DFT results

PBEsol predicts that CsAcO2 (P6_3/mmc, no. 194) (remark: doubtful: two programs disagree under PBEsol) has a n_e − n_o of -0.064.

PBEsol+DMFT gives VPtGe (P2_1/m, no. 11) (biaxially strained by +1.5% in the (100) plane) a maximum dynamically screened moment of a d shell in the paramagnetic state of 0.255 μ_B, a largest equal-time local magnetic moment of any d shell of 1.867 μ_B and a quasiparticle mass renormalization of 1.257.